Calculated properties

compound  space group  case  theory  result  experiment
La2PAs  P4/mmm  -  r2SCAN  lattice parameter along the a axis 4.336 Å; lattice parameter c 6.132 Å; ρ_calc 5.527 g/cm³; mean distance to the closest neighbouring atom 3.066 Å; shortest interatomic distance d_min 3.066 Å  -
L21 DyCu2In  -  -  PBEsol  lattice parameter along the a axis 6.534 Å  a = 6.593 Å (MnCu2Al type)
Co7Si  Fm-3m  -  PBEsol  lattice parameter along the a axis 6.917 Å  -
Hf2CoAl8  Cmmm, #65  aluminum-site indium (In_Al) (site 1 of 3), 1 out of 24  r2SCAN  lattice parameter along the a axis 5.775 Å; length of lattice vector b 5.791 Å; lattice parameter c 10.74 Å; average bond length at the dopant site (12 nearest neighbors) 2.933 Å; atomic volume change ΔΩ/Ω_0 1.287 %  -
zircon (ZrSiO4)  -  zirconium-site zinc (Zn_Zr), 1 out of 6  r2SCAN  lattice parameter along the a axis 6.599 Å; lattice parameter c 6.034 Å; average bond length at the dopant site (8 nearest neighbors) 2.262 Å; atomic volume change ΔΩ/Ω_0 -0.096 %  -
WTi2SiC4  P3m1, #156  -  r2SCAN  lattice parameter along the a axis 3.241 Å; lattice parameter c 10.85 Å  -
TaTi2Sn2Se10  P3m1, #156  selenium-site phosphorus (P_Se) (site 9 of 10), 1 out of 30  r2SCAN+D3(BJ)  lattice parameter along the a axis 3.642 Å; lattice parameter c 30.77 Å; average bond length at the dopant site (3 nearest neighbors) 2.562 Å; atomic volume change ΔΩ/Ω_0 -0.687 %  -
fluorite-type PtSn2  -  -  r2SCAN  lattice parameter along the a axis 6.492 Å; ρ_calc 10.50 g/cm³; mean distance to the closest neighbouring atom 2.811 Å; average bond length from Pt to its 8 closest atoms 2.811 Å  a = 6.42 Å (fluorite, 298 K)
MgZrN2  R-3m  -  r2SCAN  lattice parameter along the a axis 3.212 Å; lattice parameter c 15.37 Å; ρ_calc 5.207 g/cm³; mean distance to the closest neighbouring atom 2.238 Å; average bond length from Zr to its 6 closest atoms 2.222 Å  -
LaCoC2  Cc, #9  -  r2SCAN  lattice parameter along the a axis 5.464 Å; length of lattice vector b 5.465 Å; lattice parameter c 7.403 Å; ρ_calc 6.823 g/cm³; mean distance to the closest neighbouring atom 1.855 Å; angle β between the conventional lattice vectors a and c 102.3 degrees  -
Ba2Sr2Zn  -  (001) film, about 13 Å thick (on the ordered crystal's own axes)  PBEsol  lattice parameter along the a axis 4.096 Å; mean distance to the closest neighbouring atom 3.704 Å; separation of the outermost nuclei along the surface normal 10.13 Å  -
HfMo3Se2Te6  P3m1, #156  tellurium-site antimony (Sb_Te) (site 6 of 6), 1 out of 24  r2SCAN+rVV10  lattice parameter along the a axis 3.541 Å; lattice parameter c 27.97 Å; average bond length at the dopant site (3 nearest neighbors) 3.037 Å; atomic volume change ΔΩ/Ω_0 -0.633 %  -